α-cristobalite SiO<sub>2</sub>(101) with a single-silanol density of 4.9 nm⁻², band of the antisymmetric Si-Cl stretch of Cl bonded to Si (mixed with the skeletal bend at Si bonded to C, two Cl and O; one mode per cell) at the reacting site after the step O-H* + Si(nPr)Cl3 → O-Si(nPr)Cl2* + HCl, 1.6 nm² surface cell by GGA-PBEsol (remark: not checked against measurements; the product may have lower forms; rough, from few k-points) => infrared intensity (per cell, summed over both in-plane directions) 200 km/mol
pristine Si(100) in the p(2×2) asymmetric-dimer structure, band of the rock of CH2 bonded to C and N (mixed with the rock of CH3 bonded to C; 4 modes per cell) at the reacting site after the step Hf(NEtMe)4 → Hf(NEtMe)3* + NEtMe*, 1.2 nm² surface cell by GGA-PBEsol (remark: not checked against measurements; the product may have lower forms) => infrared intensity (per cell, field normal to the surface) 1.9 km/mol
β-Si3N4(0001) with 6.0 NH2 and 6.0 NH per nm², band of the scissor of NH2 bonded to Si (mixed with the scissor of NH2 bonded to Hf; one mode per cell) at the reacting site before the step N-Hf(NH2)(NMe2)2* + NH3 → N-Hf(NH2)2(NMe2)* + HNMe2 (earlier: Hf(NMe2)4 binds at N-H and loses NMe2 as HNMe2, then NH3 replaces the grafted group's NMe2 with NH2, releasing HNMe2), 1.5 nm² cell by rev-vdW-DF2 (remark: not checked against measurements) => infrared intensity (per cell, field normal to the surface) 1.0 km/mol
a-InGaZnO<sub>4</sub> (6.9 OH/nm²), band of the umbrella of CH3 bonded to Al (2 modes per cell) at the reacting site after the step O-H* + AlMe3 → O-AlMe2* + CH4, 1.2 nm² surface cell by r²SCAN+rVV10 (remark: not checked against measurements; one small patch, and a learned potential made the glass; the product may have lower forms) => infrared intensity (per cell, field normal to the surface) 12 km/mol
hydroxylated m-HfO<sub>2</sub>(-111) with 2.3 terminal and 2.3 bridging OH groups per nm², band of the Hf-F stretch of F bonded to Hf and Mo (mixed with the skeletal bend at Mo bonded to five F and two O; Hf-O stretch of OH bonded to two Hf; the lower in wavenumber of 2 such; one mode per cell) at the reacting site before the step O-MoF5* + H2O → O-MoF4(OH)* + HF (earlier: MoF6 binds at O-H and loses F as HF), 1.3 nm² surface cell by rev-vdW-DF2 (remark: not checked against measurements; other bonds also changed, which the equation doesn't show; less sure, as it couples to atoms that were held) => infrared intensity (per cell, field normal to the surface) 2.7 km/mol